Simulation summary

[Boltzmann equation in r2SCAN, with C's mass set to 56] Lu4C3 in I-43d, temperature: 600, mass of: C, mass: 56.0: mean lattice thermal conductivity at 600 K by the Boltzmann equation in r2SCAN, with one element's mass changed = 1.62 W/(m K), lattice thermal conductivity in its best direction at 600 K by the Boltzmann equation in r2SCAN, with one element's mass changed = 1.62 W/(m K), lattice thermal conductivity in its worst direction at 600 K by the Boltzmann equation in r2SCAN, with one element's mass changed = 1.62 W/(m K), ratio of the best direction's lattice thermal conductivity to the worst's at 600 K by the Boltzmann equation in r2SCAN, with one element's mass changed = 1.00, mean lattice thermal conductivity with one isotope of each element at 600 K by the Boltzmann equation in r2SCAN, with one element's mass changed = 1.63 W/(m K), mean width of the phonons, as a share of their frequency, at 600 K by the Boltzmann equation in r2SCAN, with one element's mass changed = 3.8 %